Calculated properties

gaseous Ir(N(CH3)2)F5 by ωB97M-V//ωB97X-D3(BJ) (remark: spin-contaminated; strong spin-orbit coupling is left out) -> energy of the quartet relative to the doublet 25.1 kJ/mol
acetic acid adsorbed on bare Si(100), with buckled dimers (p(2×2)), coverage 0.85 per nm², intact by rev-vdW-DF2//r2SCAN+rVV10 (remark: the same calculation in r2SCAN+rVV10 missed its lab check) -> energy of adsorption, negative when adsorption is favorable -1.38 eV
free pair of neutral niobium and iodine atoms, lowest electronic state found, positive if the I end is positive by scalar-relativistic r2SCAN -> electric dipole moment at an internuclear distance of 0.8 Å 2.33 D, electric dipole moment at an internuclear distance of 0.9 Å 3.06 D, electric dipole moment at an internuclear distance of 1 Å 2.27 D, electric dipole moment at an internuclear distance of 1.1 Å 1.91 D, electric dipole moment at an internuclear distance of 1.2 Å 1.75 D, electric dipole moment at an internuclear distance of 1.3 Å 1.11 D
homogeneous gas-phase protolytic reaction between Rh(CH$_2$CHCH$_2$)(CO)$_2$ and HI producing RhI(CO)$_2$ and CH$_3$CHCH$_2$ by ωB97M-V//ωB97X-D3(BJ) (remark: this method missed its lab check on activation energies) -> TS enthalpy at 298 K relative to separated reactants (singlet pathway, step 2 of 2) 18.2 kJ/mol
amorphous ternary oxide containing indium and gallium in a mole ratio of 1 to 5, O vacancy (charge +1; the missing O was bonded to 1 In and 2 Ga; nearest metals Ga at 1.9 Å, In at 2.2 Å, Ga at 2.4 Å, Ga at 3.4 Å and Ga at 3.7 Å) by LAK on r2SCAN geometries (remark: not checked against measurements; a learned potential made the glass; this form is never the stable one in HSE06) -> square root of the second central moment of the full EPR spectrum due to In, Ga and H hyperfine interactions 107.1 mT, residual In, Ga and H hyperfine-induced ESR width without the dominant nucleus (SD of the full spectrum about its centre) 70.6 mT, unpaired-spin participation ratio relative to the cell size (about 180 atoms) 0.037
Si dangling bond (backed by two O and one Si) with P in place of the Si near the interface of SiO2 on Si(110), 1.4 Å into the amorphous SiO2 from interface 1 by HISS (remark: one site in one model; not checked against measurements) -> passivation reaction energy (negative if exothermic) exchanging atoms with black P and Si (Fermi level at mid-gap of Si) 0.64 eV
wurtzite GaN containing 4.17 at.% dysprosium relative to total cations, stress-free, one quasi-random Ga46Dy2N48 cell by HSE06 (remark: the same calculation in r2SCAN+rVV10 missed its lab check) -> high-frequency relative permittivity ε$_∞$ perpendicular to c 5.18, optical dielectric constant along the c-axis 5.31
amorphous 3:1:1 indium-gallium-zinc oxide, In atom (bonded to 5 O; to 4 O without the defect; 3.33 Å from the defect) at interstitial H (charge -1; as H on metal; nearest metals Zn at 1.7 Å, In at 1.9 Å, In at 3.0 Å, In at 3.3 Å and Ga at 3.4 Å) by LAK on r2SCAN geometries (remark: such values missed their lab check, which had only other elements; a learned potential made the glass; usually not the lowest form at this charge) -> nuclear quadrupole interaction constant C_Q(¹¹⁵In) 256 MHz
Mo((CH3)3CNH)((CH3)3CN)(NH3) adsorbed on Mo/N-terminated β-Mo2N(001) by r2SCAN+rVV10//rev-vdW-DF2 (remark: the same calculation in rev-vdW-DF2 missed its lab check; the program warned about an electronic state) -> formation energy ΔE$_f$ with respect to solid molybdenum and gaseous CH$_4$, NH$_3$ and H$_2$ 2.84 eV
bixbyite In$_2$O$_3$ (#206), carbon substitutional on oxygen paired with an interstitial hydrogen atom, charge -1, C1 symmetry by HSE06 at r2SCAN's lattice -> hydrogen–carbon bond distance in the defect center 1.095 Å
β-Si$_3$N$_4$ (#176), bromine substitutional on nitrogen, on the 2c site with 3 Si neighbours at a mean 1.73 Å by r2SCAN with HSE06 band edges (remark: such peaks were too low in GaN) -> E$_{em}$ (radiative h⁺ capture, initial charge 0) 2.10 eV
gaseous AlS, name: aluminium monosulfide by B2GP-PLYP-D3(BJ)//ωB97X-D3(BJ) (remark: not checked against measurements) -> IE_v 9.22 eV, AIE 9.02 eV, vertical electron affinity 2.52 eV, adiabatic electron affinity E$_{ea}$ 2.58 eV, anion VDE 2.60 eV
substrate-free HfO$_2$ film 8 cation layers thick, cut parallel to the (011) plane of the monoclinic P21/c crystal, with 3 HF taken up on each face per 37 Å² cell by one-shot HSE06 on r2SCAN+rVV10 orbitals and geometries (remark: not checked against measurements; sensitive to the arrangement of H) -> ionisation energy minus that of the adsorbate-free film (taken from the bulk valence band edge, mean of both sides) 1.46 eV
Zr at the Cu(111)/3C-SiC(111) coincidence interface with Si-terminated SiC, one solute atom per 0.72 nm², matched at 13:9 surface cells, rotated by 13.9°, SiC strained by -1.4% and -1.4% by r2SCAN (remark: this method missed its lab check; an idealized interface, with no sites tried inside the SiC; the conductor would break within itself first; includes a transfer of charge that parted faces wouldn't have) -> Δ(2γ_int) per solute atom in the Rice-Wang model, solute on the SiC fracture surface (negative = embrittling) 0.44 eV, solute-induced change in the work of separation per unit area, with the solute left on the SiC fracture surface 0.10 J m⁻²
V_O–2Cl complex near the interface of a-HfO$_2$ on a-In$_2$O$_3$, 0.6 Å into the amorphous In2O3 from interface 1 by HSE06 (remark: one site in one model) -> total spin magnetic moment (q = 0) 0.00 μ_B
an isolated pair of neutral Al and Ti atoms, lowest electronic state found, spin-unrestricted by scalar-relativistic r2SCAN -> number of excess majority-spin electrons at a distance of 1 Å 5, number of excess majority-spin electrons at a distance of 1.2 Å 1, number of excess majority-spin electrons at a distance of 1.3 Å 1, number of excess majority-spin electrons at a distance of 1.4 Å 1, number of excess majority-spin electrons at a distance of 1.5 Å 1, number of excess majority-spin electrons at a distance of 1.6 Å 1
reaction of adsorbed Al(CH$_3$)$_2$ with adsorbed RhCl(CO)$_2$ to form adsorbed Al(CH$_3$)$_2$Cl and Rh(CO)$_2$ on Rh(211) by harmonic transition-state theory on r2SCAN+rVV10//rev-vdW-DF2 (remark: the same calculation in rev-vdW-DF2 missed its lab check on barriers; the barrier may be far too high, as the path may not begin at the reactant's lowest pose; only an estimate, as no saddle converged; the slab's lower magnetic state isn't used; further bonds break past the saddle) -> 200 °C forward rate constant per site at unit coverages, log10(k/s⁻¹) -3.5, 300 °C forward rate constant per site at unit coverages, log10(k/s⁻¹) -0.5, 400 °C forward rate constant per site at unit coverages, log10(k/s⁻¹) 1.6, log10 of the backward rate constant in site⁻¹ s⁻¹ at 300 °C and unit coverages 0.0
decomposition of the MoF adsorbate to Mo and F adatoms on molybdenum (111) by rev-vdW-DF2 (remark: this method missed its lab check) -> E$_a$ from the adsorbed reactant 0.48 eV
AlH3(N(CH3)3) adsorbed on Al-terminated θ-CuAl2(001) by optB88-vdW//rev-vdW-DF2 (remark: the same calculation in rev-vdW-DF2 missed its lab check) -> E$_{ad}$ (negative = bound) -1.72 eV, formation energy ΔE$_f$ with respect to solid aluminum and gaseous CH$_4$, NH$_3$ and H$_2$ 0.66 eV
α-quartz SiO2(0001) with 9.7 geminal silanols per nm², etch step (*O)SiF3 + COF2(g) → *OCOF + SiF4(g) (COF2 breaking the last Si-O back bond; once the site has reacted with 1 HF), 1.44 nm² cell by HSE06-D3(BJ)//r2SCAN+rVV10 (remark: not checked against measurements; includes a rearrangement after desorption) -> desorption energy of the gas-phase product -0.28 eV
Hf$_{0.5}$Zr$_{0.5}$O$_2$ + 3.12 at.% Ca (cation basis), orthorhombic Pbca, antipolar, with 1.56% of O sites empty to balance the dopant charge, clamped to the polar phase's (111) plane at +2% biaxial strain, in its own lowest orientation, one quasi-random Zr16Hf15CaO63 cell by r2SCAN+rVV10 -> effective coordination number of oxygen 3.4, average bond length of O 2.152 Å
the reaction Ti(NH3)(Cp)* → Ti(Cp)* + NH3* on N/Ti-terminated TiN(100) by RPBE//rev-vdW-DF2 (remark: this method puts whole depositions too far uphill) -> ΔE of reaction with adsorbates at infinite separation -0.22 eV
cubic BN, interstitial zinc atom by r2SCAN with HSE06 band edges (remark: a lower state may be missing; the guest may have taken a host atom's site) -> 0–0 transition energy for electron capture starting from charge state +1 3.00 eV, reorganization energy for electron capture by the q = +1 defect 2.02 eV, average vibrational quantum for electron capture by a centre of charge +1 59 meV, lower limit on the Huang–Rhys factor for electron capture by a center of charge +1 34.1, classical NMP barrier (e⁻ capture, initial charge state +1) 0.12 eV, photoluminescence linewidth at 300 K for recombination of a conduction-band electron with the defect in charge state +1 0.90 eV
gas-phase dissociative electron attachment e⁻ + AsMe → As⁻ + CH3 by CCSD(T)//ωB97X-D3(BJ) (remark: not checked against measurements) -> thermodynamic threshold energy at 0 K 1.54 eV
4H-SiC (P63mc) with Ga on 2.78% of the Si sites (1.3×10²¹ cm⁻³), periodic array of neutral dopants, site beside 4 C (hexagonal), at the undoped r2SCAN lattice, site symmetry 3m, no spin-orbit coupling by HSE06 on r2SCAN geometries (remark: this method missed its lab check; another form is close in energy, and other methods may prefer it) -> optical effective mass m*$_{opt}$ (undoped host, rigid bands, same hole concentration) 1.03 m_e, unscreened intraband plasma energy ħω_p of the dopant-free host with the Fermi level rigidly shifted to the same hole density 1.34 eV
oxygen vacancy in amorphous In–Ga–Zn–O (In:Ga:Zn = 3:2:1), Fermi level at the conduction band minimum, against ½O2 by HSE06 (remark: a learned potential made the glass; not checked against measurements; some of its traps are shallow in r2SCAN, and may ionise in a larger cell) -> σ of the defect formation energy E^f over all sampled sites for q = 0 0.39 eV
fluorinated monoclinic HfO2(-111), with 18.3 F per nm², reaction Hf* + 4 F* + 2 HNMe2(g) → Hf vacancy + HfF2(NMe2)2(g) + 2 HF(g) at a top Hf atom (originally bonded to already come out onto the surface, 6.3 Å from its site, and has 6 F), in a rebuilt form of the surface, 1.31 nm² cell by RPBE//r2SCAN+rVV10 (remark: r2SCAN+rVV10 missed its lab check on which materials etch; the surface has many rebuilt forms, and lower ones may exist; the surface is metastable, as it has a lower form) -> overall reaction energy per atom removed 3.48 eV
gaseous CH2FCH2F, name: 1,2-difluoroethane by ωB97X-D3(BJ) -> Hirshfeld atomic charge of each F -0.12 e, Hirshfeld partial charge of each CH$_2$ moiety 0.12 e
free pair of neutral chromium and hafnium atoms, lowest electronic state found, head-on collision, by centre-of-mass energy by scalar-relativistic Hartree-Fock (remark: not checked against measurements) -> turning-point distance for a collision energy of 300 eV 0.837 Å, turning-point distance for a collision energy of 1000 eV 0.624 Å, turning-point distance for a collision energy of 3000 eV 0.4497 Å
surface dissociation step Al(CH$_2$CHCH$_2$)I* + * → Al(CH$_2$CHCH$_2$)* + I* on Al/Ni-terminated NiAl(110) by harmonic transition-state theory on optB88-vdW//rev-vdW-DF2 (remark: the same calculation in rev-vdW-DF2 missed its lab check on barriers; only an estimate, as no saddle converged) -> log10 k$_f$(200 °C) in s⁻¹ 11.7, log10 k$_f$(300 °C) in s⁻¹ 11.9, log10 k$_f$(400 °C) in s⁻¹ 12.0, log10 of the backward rate constant in site⁻¹ s⁻¹ at 300 °C and unit coverages 12.0
InGaZnO$_4$ (indium gallium zinc oxide) (#10), cobalt substitutional on gallium, with its cations ordered, net spin 3 μB at charge +1 and 4 μB at charge 0 by HSE06 + one-dimensional multiphonon theory (remark: the spin is unsure; from an extrapolated curve; other routes probably dominate; such values missed their lab check badly, and real capture can be far faster) -> direct non-radiative multiphonon capture cross-section for holes at 300 K, defect initially in charge state 0 1.5e-17 cm², direct non-radiative multiphonon capture cross-section for holes at 150 K, defect initially in charge state 0 1.5e-17 cm², direct non-radiative multiphonon capture cross-section for holes at 450 K, defect initially in charge state 0 1.5e-17 cm², nonradiative hole capture coefficient at 300 K, direct multiphonon emission, for a centre initially in charge state 0 1.2e-10 cm³/s, activation energy of the hole capture cross section near 300 K for charge state 0 0.00 eV
amorphous In-Ga-Zn oxide (In:Ga:Zn = 2:1:3), O atom (bonded to 3 In and 1 Zn; 2.76 Å from the defect) at an O vacancy (charge 0; the missing O was bonded to 2 In and 1 Zn; nearest metals Zn at 1.7 Å, In at 1.9 Å, In at 2.1 Å, In at 3.3 Å and Zn at 3.5 Å) by r2SCAN (remark: such values missed their lab check; a learned potential made the glass; it may ionize in a larger cell) -> ¹⁷O QCC (C_Q) 2.21 MHz, η (EFG) 0.44